Pb<sub>3</sub>SnSe<sub>2</sub>Te<sub>2</sub> (space group R3m, #160) by DFT-r2SCAN (remark: doubtful) → harmonic average of the effective mass of holes over crystal directions 0.101 mₑ
Mo<sub>2</sub>SSe<sub>2</sub>Te (space group R3m, #160), -1.2% biaxial strain in the (0001) plane by r²SCAN+D3(BJ)-ATM → energy relative to the unstrained structure 4.204 meV/atom, direction-averaged in-plane stress σ<sub>ip</sub> (positive for tension) -2.711 GPa
Ga<sub>2</sub>Cs<sub>2</sub>As<sub>2</sub>O (space group C2/m, #12), +2.25% shear strain between [100] and [010] by SevenNet-l3i5 (machine-learned potential) → energy relative to the unstrained structure 0.561 meV/atom, shearing stress 0.286 GPa
rock-salt yttrium monoselenide by DFT (LDA) → density of electronic states g(E) within roughly 0.4 eV on either side of the Fermi level 0.489 states/eV per atom
AgScY<sub>2</sub> (space group P4mm, #99) by DFT-HSE06 (remark: without LO-TO splitting) → highest optical phonon frequency at Γ 166 1/cm
BiSb<sub>3</sub>SeTe<sub>5</sub> (space group Pm, #6) by PET-OMat-S+D3(BJ) (machine-learned potential) → bulk modulus B<sub>0</sub> 35 GPa
Cd<sub>2</sub>MgF<sub>6</sub> (space group P-31m, #162), on the lattice of MgZn2F6 by DFT-r2SCAN (remark: without LO-TO splitting) → highest optical phonon frequency at Γ 614 1/cm
zeta′-SnAu<sub>5</sub>, +0.75% uniaxial strain along [0001] by PBEsol+D3(BJ) → density of electronic states g(E) within roughly 0.2 eV on either side of the Fermi level 0.275 states/eV per atom
NiPtIrTa (space group Pmmm, #47) by DFT-PBEsol → transverse acoustic velocity v<sub>T</sub> in polycrystalline form 2.814 km/s, Debye temperature Θ<sub>D</sub> from the average sound velocity 386.9 K
LuCaTeSe (space group R3m, #160) by DFT-PBEsol → bulk modulus B<sub>0</sub> 61 GPa
Au2GeSe3 (space group Cc) by SCAN+rVV10 → harmonic average of the effective mass of holes over crystal directions 0.716 mₑ
HgCdZn<sub>2</sub>S<sub>3</sub>Se (space group Pm, #6), -1.2% biaxial strain in the (001) plane by DFT-HSE06 → lowest zone-centre optic mode frequency (negative when imaginary) 29.93 1/cm
MgB<sub>2</sub>C<sub>2</sub> (space group Pnnm, #58), at 20 GPa by DFT-r2SCAN → lowest zone-centre optic mode frequency (negative when imaginary) 187.5 1/cm, directionally averaged lattice thermal conductivity κ<sub>L</sub> at room temperature 74.65 W/m-K, direction-averaged lattice contribution to the thermal conductivity at room temperature with every element isotopically pure 86.17 W/m-K
NiPtHf<sub>2</sub>Ge<sub>2</sub> (space group P-4m2, #115) by DFT (LDA) (remark: doubtful: the gap is so narrow that the bands may be inverted) → CBM effective mass 0.66 mₑ
W<sub>3</sub>MoV<sub>6</sub> (space group Amm2, #38) by PBEsol+DMFT → largest paramagnetic-state d-shell local moment at long times 0.217 μ_B, max. d-shell μ<sub>inst</sub> 1.850 μ_B, quasi-particle mass in units of the bare band mass 1.179
GaBrI<sub>2</sub> (space group P-1, #2), at 4 GPa by HSE06+D3 → computed band gap 2.4 eV